Simulation summary

Zn-site-doped InGaZnO4 (R3m, Ta/(Ta + Zn) = 6.25 at.%, N_Ta = 7.7×10²⁰ cm⁻³), crystalline, separate Ga and Zn layers, periodic dopants (q = 0, site sym. m), undoped r2SCAN cell, w/o SOC | TASK on r²SCAN geometries (remark: not checked against measurements) | electron Fermi energy (E_F − E_c) with the donors replaced by host atoms and their electrons compensated by jellium: 1.669 eV
Zn2SnO4 (P4122) doped with Ga on 3.12% of the Zn sites (7.7×10²⁰ cm⁻³), neutral dopants periodically arranged on sites of symmetry 2 with 6-fold oxygen coordination, undoped lattice constants from r2SCAN, SOC omitted | LAK on r²SCAN geometries (remark: not checked against measurements; another form is close in energy, and other methods may prefer it) | E_F relative to the CB edge: 0.946 eV
HfS2, P-3m1 phase, with 2.08% of S replaced by Cl (6.2 × 10^20 cm^-3), neutral dopants periodically arranged in the layered bulk, cell fixed to the undoped r2SCAN+rVV10 one, spin-orbit interaction omitted | TASK on r²SCAN+rVV10 geometries (remark: not checked against measurements) | electron Fermi energy (E_F − E_c) with the donors replaced by host atoms and their electrons compensated by jellium: 0.113 eV
Ia-3 phase of In2O3 with iodine incorporated at 1.04% of its oxygen sites (4.8×10²⁰ dopants per cm³), neutral dopants in a periodic supercell, undoped r2SCAN lattice parameters, without SOC | DFT-r2SCAN (remark: not checked against measurements) | electron Fermi energy (E_F − E_c) from the unperturbed host band structure at the same carrier concentration: 0.845 eV | DOS at the Fermi level in the rigid-band approximation (undoped host, same electron density): 1.1e+21 per eV per cm³
3C-SiC (F-43m) with Se on 6.25% of the C sites (3.0×10²¹ cm⁻³), periodic array of neutral dopants, at the undoped r2SCAN lattice, no spin-orbit coupling | LAK on r²SCAN geometries (remark: not checked against measurements) | electron Fermi energy (E_F − E_c) with the donors replaced by host atoms and their electrons compensated by jellium: 1.415 eV
ZnS in the cubic F-43m structure with 3.12% of the Zn atoms replaced by Al (8.0×10²⁰ cm⁻³), neutral dopants in a periodic supercell, undoped r2SCAN lattice parameters, without SOC | HSE06 on r²SCAN geometries (remark: not checked against measurements; the Fermi level is uncertain; the sampled k-points may miss some valleys) | E_F relative to the CB edge: 1.048 eV
H_O-doped rutile-type GeO2 (P42/mnm) at 3.12% O-site occupancy (2.2×10^21 cm^-3), neutral dopants in a periodic supercell, undoped r2SCAN lattice parameters, without SOC | HSE06 on r²SCAN geometries (remark: not checked against measurements; the band is ill-defined, so it's taken as rigid; dopant states pin the Fermi level, so the carrier count is an estimate) | E_F relative to the CB edge: 0.979 eV
MgZnO2:Nb (space group Pmc2₁) with Nb substituting 6.25% of Mg, [Nb_Mg] = 1.3×10²¹ cm⁻³, ordered alloy, neutral dopants in a periodic supercell, undoped r2SCAN lattice parameters, without SOC | HSE06 on r²SCAN geometries (remark: not checked against measurements) | E_F relative to the CB edge: 1.119 eV